{"compound": "MgZnHfTiN4", "space_group": "P2/m, No. 10", "system": "(001) biaxial strain, ε = +1.2%", "method": "PBEsol", "remark": "doubtful", "mean electronic relative permittivity": 10.96, "long-wavelength refractive index (mean over directions)": 3.311}
{"compound": "KLi2P", "space_group": "Pmmn, No. 59", "method": "PBEsol", "remark": "doubtful", "mean electronic relative permittivity": 5.774, "mean lattice thermal conductivity at 300 K [W/(m K)]": 2.782, "mean lattice thermal conductivity at 300 K with a single isotope of each element [W/(m K)]": 2.823, "long-wavelength refractive index (mean over directions)": 2.403}
{"compound": "BAl2N3", "space_group": "Imm2, No. 44", "method": "PBEsol", "mean electronic relative permittivity": 4.841, "long-wavelength refractive index (mean over directions)": 2.200}
{"compound": "InAlSe3", "space_group": "Cc, No. 9", "method": "PBEsol", "remark": "doubtful", "mean electronic relative permittivity": 7.570, "long-wavelength refractive index (mean over directions)": 2.751}
{"compound": "La2Y2O4TeSe", "space_group": "Amm2, No. 38", "system": "(001) biaxial strain, ε = -1%", "method": "GAM", "mean electronic relative permittivity": 6.997, "long-wavelength refractive index (mean over directions)": 2.645}
{"compound": "Li2TlGaSe4", "space_group": "I-4, No. 82", "method": "SOGGA", "remark": "doubtful", "mean electronic relative permittivity": 7.072, "long-wavelength refractive index (mean over directions)": 2.659}
{"compound": "YSc2InN4", "space_group": "I4/mmm, No. 139", "method": "PBEsol", "remark": "doubtful", "mean electronic relative permittivity": 10.33, "long-wavelength refractive index (mean over directions)": 3.214}
{"compound": "NaCd2InSe4", "space_group": "I-42m, No. 121", "method": "r²SCAN+D4", "mean electronic relative permittivity": 5.641, "long-wavelength refractive index (mean over directions)": 2.375}